DFT results

At the r²SCAN on HSE06 geometries level, Ba<sub>Hf</sub>-N<sub>O</sub> in monoclinic hafnium oxide (charge +2, spin 1/2, on the O site with 3 Hf at a mean 2.08 Å, about C1 symmetry, nucleus: N with 2 O at 1.34 to 1.36 Å, 2 Hf at 2.26 to 2.67 Å and 1 Ba at 2.85 Å, part of the defect and with the most spin) shows a ¹⁴N quadrupole coupling constant e²qQ/h of 5.21 MHz and a net unpaired spin inside the atomic Voronoi polyhedron of 0.605 electrons.

According to ωB97M-V//r²SCAN+rVV10, the reaction ZrBr3* + F* + SiBr4(g) → ZrBr4* + SiFBr3(g) at a top Zr atom (originally bonded to 6 F) on amorphous ZrF<sub>4</sub> (A = 1.39 nm² per surface cell) (remark: not checked against measurements; a state may be metastable; one site of one small amorphous model) has a reaction energy of the ligand's uptake of 0.22 eV.

At the ωB97M-V/SMD//B3LYP-D4 with no outer waters level, the aqueous [Ce(H<sub>2</sub>PO<sub>4</sub>)<sub>2</sub>(H<sub>2</sub>O)<sub>7</sub>]²⁺ ion (tricapped trigonal prismatic, singlet, ligand bound by 2 phosphoryl O, protonated at phosphoryl O ×4; ligand, in any protonation state: phosphate) shows a lowest Wiberg bond order from Ce to the ligand's phosphoryl O of 0.82, a maximum Wiberg bond index between Ce and ligand phosphoryl O of 0.90, a smallest WBI between Ce and a coordinated water molecule of 0.28 and a largest Ce–water Wiberg bond order of 0.41.

At the r²SCAN-D4/SMD//B3LYP-D4 level, the aqueous reaction SiF3(Ge(SiH3)3) + H2O2 → SiF3(OGe(SiH3)3) + H2O (undissociated molecules at 1 mol/L in pure water, no explicit solvent) (remark: checked against only a few measurements) shows a ΔG of reaction (25 °C) of -435.9 kJ mol⁻¹.

At the rev-vdW-DF2 level, the reaction Ru(acac)2(CO)2* → Ru(CH3C(O)CHC(CH2)O)(acac)(CO)2* + H* on Ru(10-15) precovered with 4.1 CH3 per nm² (1.69 nm² cell, acac: acetylacetonate) (remark: this method missed its lab check on clean surfaces' barriers) shows a forward activation barrier from the adsorbed reactant of 0.76 eV.

At the rev-vdW-DF2 level, SiCl adsorbed on Rh(100) (lateral cell area: 1.16 nm²) (remark: lies above a mixture of thinner and denser layers in rev-vdW-DF2) shows a work function Φ at 3.4 nm⁻² of 5.74 eV, a Δq<sub>Bader</sub> per adsorbate (mean, negative for electron gain) at 3.4 nm⁻² of 0.63 e, a work function Φ at 5.2 nm⁻² of 5.76 eV and a Δq<sub>Bader</sub> per adsorbate (mean, negative for electron gain) at 5.2 nm⁻² of 0.64 e.

According to rev-vdW-DF2, Ir(COD)(Cp)(ads) + O(ads) → Ir(cyclo[CCH<sub>2</sub>CH<sub>2</sub>CHCHCH<sub>2</sub>CH<sub>2</sub>CH])(Cp)(ads) + OH(ads) on Ir(100) (cod: 1,5-cyclooctadiene) (remark: this method puts whole depositions too far uphill; an adsorbate's ring lies on the surface, and has nearly left its metal) has a reaction energy for separately adsorbed reactants and products of -3.37 eV.

At the HSE06 level, charge-compensated Al/Gd co-doped polar orthorhombic Hf<sub>0.5</sub>Zr<sub>0.5</sub>O<sub>2</sub> (Pca2_1) with Al on 3.12% and Gd on 3.12% of cation sites and vacancies on 1.56% of O sites (no applied stress, random alloy modelled by one Hf<sub>15</sub>Zr<sub>15</sub>AlGdO<sub>63</sub> SQS, single-domain, axis convention: 1 the longest axis, 3 parallel to P on the fluorite-referenced branch) (remark: not checked against measurements) shows a stiffness matrix element C44 of 84 GPa, a stiffness matrix element C55 of 68 GPa and a stiffness matrix element C66 of 110 GPa.

At the LAK ΔSCF on r²SCAN geometries level, the O atom (of those within 4 Å) whose 1s level changes most at an O vacancy holding one H (charge -1; with two electrons trapped on metals) in a-InGaZnO (In:Ga:Zn = 2:3:1) (remark: not checked against measurements; a learned potential made the glass; without the cell's charged background, about 0.2 eV higher per unit of positive charge; some sites may ionize in a larger cell; some sites aren't minima in HSE06; some sites include a lasting rearrangement of the glass; most sites are probably less stable than at charge +1) shows an O 1s XPS binding energy shift from the oxygen average of the defect-free film, mean of the 3 sites coordinated to 1 In and 2 Ga of -0.39 eV and a ΔE<sub>B</sub>(O 1s) relative to the O average in the defect-free film (mean of the 3 sites coordinated to 1 In, 1 Ga and 1 Zn) of -0.37 eV.

At the HSE06-D3(BJ)//r²SCAN+rVV10 level, the etch step (*O)3SiF + HCl(g) + NH3(g) → (*O)2SiClF + *OH + NH3(g) (HCl breaking the Si-O back bond, with NH3 as the proton's relay) on α-cristobalite SiO2(101) with 4.9 single silanols per nm² (1.63 nm² cell) (remark: not checked against measurements) shows a net energy change from isolated reactants to isolated products of 0.70 eV and an overall reaction energy at the best site identified (reactants and products both separated) of 0.12 eV.

According to ωB97M-V/SMD//B3LYP-D4 with no outer waters and a literature proton hydration energy, the aqueous equilibrium [Sr(NO3)(H2O)8]⁺ ⇌ [Sr(NO3)(OH)(H2O)6] + H2O + H⁺ (ligand, in any protonation state: nitrate) (remark: this method missed its lab check; the method's mean absolute error on like measurements is 4.1 log units) has a −log K<sub>a</sub> at 25 °C of 17.9 and a standard-state reaction Gibbs free energy (25 °C) of 102.0 kJ mol⁻¹.

According to r²SCAN+rVV10, the band of the C-C stretch of CH3 bonded to C (mixed with the C-C stretch of C bonded to three C and Ru; the lower in wavenumber of 2 such; one mode per cell) at the reacting site after the step Ru(dmbd)(CO)3 → Ru(dmbd)(CO)2* + CO (dmbd = 2,3-dimethylbutadiene) on β-Si<sub>3</sub>N<sub>4</sub>(0001) covered with NH<sub>2</sub> (6.0 nm⁻²) and NH (6.0 nm⁻²) (A<sub>cell</sub> = 1.5 nm²) (remark: not checked against measurements; the product may have lower forms) has an IR intensity per cell with the field normal to the surface of 2.4 km/mol.

At the r²SCAN+rVV10 level, the reaction GaCl3(g) → GaCl2* + Cl* (dissociative adsorption; GaCl2 goes to the As atom and Cl to the Al atom) at two bonded surface atoms (bare Al and bare As) on clean AlAs(110) (1.36 nm² cell) (remark: this method missed its lab check on barriers; other bonds change too; the saddle may be that of another motion) shows an activation barrier for the reverse reaction of 0.24 eV.

At the r²SCAN+rVV10 level, the etch step *ZrCl2 + HCl(g) → *ZrCl2-Cl + H (on 1 O), where Cl is shared with Zr (HCl splitting its H-Cl bond; once the site has reacted with 2 HCl) on clean (001) face of ZrO<sub>2</sub> in the monoclinic phase (1.07 nm² slab model) (remark: the surface is metastable, as it has a lower form) shows an interatomic distance between the newly bonded Zr and Cl atoms in the product of 2.79 angstrom.

According to transition-state theory with Eckart tunneling on PW6B95-D3(BJ)//ωB97X-D3(BJ), the gas-phase reaction HfCp2Cl2 + cyclo[OSiH2OSiH2OSiH2] → Hf(OSiH2OSiH2OSiH2(cyclo[CHCHCHCHCH]))CpCl2 (second reactant: a molecular model of a siloxane ring of three Si; surface modeled: silica) (remark: not checked against measurements; another of the model's groups binds in the highest saddle, which may lie too low) has a log10 of the high-pressure-limit rate constant (cm³ molecule⁻¹ s⁻¹) at 100 °C of -35.9, a log10 of the high-pressure-limit rate constant (cm³ molecule⁻¹ s⁻¹) at 200 °C of -31.7, a log10 of the high-pressure-limit rate constant (cm³ molecule⁻¹ s⁻¹) at 300 °C of -28.9 and a log10 of the high-pressure-limit rate constant (cm³ molecule⁻¹ s⁻¹) at 400 °C of -27.0.

At the rev-vdW-DF2 level, AlH(CH3)2 adsorbed on Al-terminated γ-TiAl(110) precovered with 3.7 CH3CH(CH3)O per nm² (lateral cell area: 1.37 nm²) (remark: an adsorbed state may be short-lived; the search may have missed a lower arrangement of the layer) shows a shortest adsorbate-surface Al-Al bond length of 3.14 angstrom, a nearest-neighbour H_ads–Al_surf distance of 1.73 angstrom, a longest aluminum-carbon bond length in the adsorbate of 1.99 angstrom and an intra-adsorbate Al–H bond length of 1.67 angstrom.

At the rev-vdW-DF2 level, the band of the rock of CH3 bonded to C (mixed with the bend of CH bonded to two C and Hf; the higher in wavenumber of 2 such; 2 modes per cell) at the reacting site after the step Si-H* + Hf(MeCp)2Me(OMe) → Si-Hf(MeCp)2(OMe)* + CH4 on dimerized Si(100) slab (2×1 reconstruction, one terminal H per dimer atom) (A<sub>cell</sub> = 1.2 nm²) (remark: not checked against measurements; the product may have lower forms) shows an IR intensity per cell with the field normal to the surface of 4.5 km/mol.

At the HSE06 on r²SCAN geometries level, an In atom (bonded to 6 O; to 5 O without the defect; 2.83 Å from the defect) at interstitial H (charge -1; as a hydroxyl; nearest metals In at 2.5 Å, In at 2.6 Å, In at 2.8 Å, In at 2.8 Å and In at 3.0 Å) in amorphous In<sub>2</sub>O<sub>3</sub> (remark: such values missed their lab check, which had only other elements; a learned potential made the glass; it may ionize in a larger cell; metals trap two of the electrons, and in HSE06 such forms are almost never as stable as charge +1; includes a lasting rearrangement of the glass) shows a ¹¹⁵In NQCC (C_Q) of 325 MHz.

At the HSE06 on r²SCAN geometries level, an O atom (bonded to 1 Ga and 3 Zn; 3.52 Å from the defect) at an O vacancy with one H 3.7 Å away (charge -1; as H on metal; the missing O was bonded to 1 In and 2 Zn; the metals nearest to the vacant site are In at 1.7 Å, Zn at 1.8 Å, Zn at 1.9 Å, Zn at 2.5 Å and Zn at 3.2 Å) in amorphous InGaZnO4 of low density (5.24 g/cm³) (remark: such values missed their lab check; a learned potential made the glass; metals trap two of the electrons, and in HSE06 such forms are almost never as stable as charge +1) shows a ¹⁷O quadrupole coupling C_Q (eQV_zz/h) of -3.17 MHz.

According to r2SCAN, Ge<sub>Y</sub>-Si<sub>Y</sub> in C-type yttrium oxide (charge 0, C1 symmetry, local vibrational mode: the 3rd highest of 4, mainly a stretch of O-Si) (remark: its lab check passed, but had no case like this) has a harmonic vibrational frequency shift on substituting ³⁰Si for the defect's ²⁸Si of -8.3 cm⁻¹.

According to r2SCAN, a Zn atom (bonded to 4 O at 1.93 to 2.08 Å) in amorphous oxide of In and Zn in the atomic ratio 5:1 (quenched structure 7, no defects) (remark: such values missed their lab check; a learned potential made the glass) has a zinc-67 quadrupolar coupling C_Q of -20.0 MHz and a quadrupolar asymmetry of 0.51.

According to DD-r²SCAN, Mg<sub>C</sub>-H<sub>i</sub> in diamond (carbon) (charge-state-specific ground-state geometry) has a relaxation volume ΔV<sub>rel</sub> of the 0 charge state of 12.8 Å³, a lower bound over defect orientations of the formation energy change per unit tensile biaxial strain in the (001) plane, defect charge 0 of -709 meV/%, an upper bound over defect orientations of the formation energy change per unit tensile biaxial strain in the (001) plane, defect charge 0 of -632 meV/%, a minimum ∂E<sub>form</sub>/∂ε over orientations, uniaxial tension along [110] with lateral relaxation, charge state 0 of -405 meV/% and a dE_f/dε for uniaxial stress ∥ [110] (ε > 0 in tension, q = 0, max. over orientations) of -255 meV/%.

At the ωB97M-V//ωB97X-D3(BJ) level, the reactant complex for gas-phase abstraction from Ga(C<sub>2</sub>H<sub>5</sub>)<sub>3</sub> by atomic fluorine to give Ga(C<sub>2</sub>H<sub>4</sub>)(C<sub>2</sub>H<sub>5</sub>)<sub>2</sub> and HF (in the doublet electronic state) (remark: not checked against measurements) shows a H − H(separated reactants) at 298 K of -308.8 kJ mol⁻¹.

According to rev-vdW-DF2 with spin-orbit coupling, an antiparallel bilayer of MgBr2 on GaSe in AbbA BaC stacking (sites lettered from the bottom, anions in capitals, strained to a common lattice) (remark: not checked against measurements) has an energy of the top of the valence band measured from the vacuum level on the upper side, at 0.21 of the distance from Γ to K of -5.825 eV, a fraction of the VBM probability density in layer 1 from the bottom of 96 %, a fraction of the VBM probability density in layer 2 from the bottom of 4 %, a Γ-valley conduction band edge E<sub>c</sub> relative to the vacuum level on the upper side of -4.081 eV, a share of the CBM partial charge density in layer 1 from the bottom of 97 % and a share of the CBM partial charge density in layer 2 from the bottom of 3 %.

According to r²SCAN+rVV10, a vacuum-separated Hf<sub>0.5</sub>Zr<sub>0.5</sub>O<sub>2</sub> (100) slab containing 6 cation planes and constructed from the non-centrosymmetric orthorhombic structure (space group Pca2_1) (polar axis c, Hf and Zr in alternate planes, 1×2 cell, bare, doped with 1 Ta for Hf and 1 N for O per 51 Å² cell, dopants in the middle layers) (remark: not checked against measurements; the doped film is only metastable; its sign can depend on which middle layer the dopants took) has a Δ(ΔE<sub>vac</sub>) on doping (higher minus lower vacuum-level face of the undoped film) of -0.10 eV.

According to r2SCAN, Ge diffusion along the coincidence interface of Ir(111) with O-terminated α-quartz SiO<sub>2</sub>(0001) (13:4 lattice match, 13.9° rotation, strains of -0.4% and -0.4% in SiO<sub>2</sub>) (remark: this method missed its lab check; an idealized interface; metastable, as the host can rebuild around the defect) has a diffusion barrier of the Ge interstitial or interstitialcy along [-101] of 1.67 eV and a diffusion barrier of the Ge interstitial or interstitialcy along [1-21] of 1.67 eV.

At the DD-r²SCAN level, the Sn<sub>Al</sub> defect in rhombohedral lanthanum aluminate in R-3c (charge-state-specific ground-state geometry) (remark: rough, as the host's stress is far from linear; not checked against measurements) shows a relaxation volume at charge +1, Fermi level at the top of the valence band of 13.2 Å³, a defect relaxation volume in charge state +1 at E<sub>F</sub> = E<sub>CBM</sub> of 11.8 Å³, a formation energy shift per percent of tensile biaxial (001) strain, q = +1, at E<sub>F</sub> = E<sub>V</sub> of -293 meV/% and a linear coefficient of E<sub>f</sub>(ε) for uniaxial stress in the [100] direction, ε > 0 in tension, charge state +1, ε<sub>F</sub> at the VBM of -69 meV/%.

At the r²SCAN+rVV10 level, GaMe3 adsorbed on bare tetragonal W2N(001), of the β-Mo2N type (coverage 0.68 per nm², reacted: split into GaCH3 (on W) and 2 × CH3 (on W), 2 Ga-C bonds opened) (remark: this method missed its lab check; the surface is metastable, as it has a lower form; other products may be lower) shows a reactive adsorption energy from the gas (negative if exothermic) of -3.53 eV.

According to PBEsol on HSE06 geometries, the Zn<sub>Si</sub> defect in 3C-silicon carbide (3C polytype, charge 0, spin 1, about C3v symmetry, nucleus: C with 4 Si at 1.89 to 1.90 Å, 2.96 Å from the atom with the most spin, mean of 6 alike) has an isotropic HFCC for ¹³C of 4.33 MHz, a dipolar ¹³C hyperfine coupling constant T (A∥ = a<sub>iso</sub> + 2T) of 2.57 MHz and a net unpaired spin inside the atomic Voronoi polyhedron of 0.048 electrons.

At the DD-PBE0 on HSE06 geometries level, B<sub>Ga</sub>-Ga<sub>As</sub> in zinc-blende gallium arsenide (net charge -1, electron spin 1/2, roughly Cs local symmetry) shows a net unpaired spin on all arsenic atoms combined of 0.41 electrons, a net unpaired spin on all boron atoms combined of 0.00 electrons and a net unpaired spin on all gallium atoms combined of 0.59 electrons.

At the optB88-vdW//rev-vdW-DF2 level, CH<sub>3</sub>* on iPr-amd-precovered Si-terminated CoSi<sub>2</sub>(111) (1.3 iPr-amd per nm²) (1.49 nm² cell, iPr-amd: N,N'-diisopropylacetamidinate) (remark: the same calculation in rev-vdW-DF2 missed its lab check on clean surfaces; the clean surface's cell may differ in width) shows an adsorption energy penalty vs. the clean surface (positive = weaker binding) of 0.06 eV.

At the PBEsol on r²SCAN geometries level, the Y<sub>Al</sub> defect in copper dialuminide in I4/mcm (remark: not checked against measurements) shows an Y impurity formation energy, referenced to bulk Y and bulk Al of -0.53 eV.